Simulation summary

Within r²SCAN, H interstitial in amorphous In-Si-Zn-O (In:Si:Zn = 3:1:2) (EF = E_CBM, μ = ½E(H2)) (remark: a learned potential made the glass; not checked against measurements) is found to have a standard deviation over samples of the lowest formation energy among all sites, charge +1 of 0.12 eV and a between-sample standard deviation of the formation energy at the energetically most favorable site for charge -1, with the -1 state restricted to the hydride of 0.23 eV.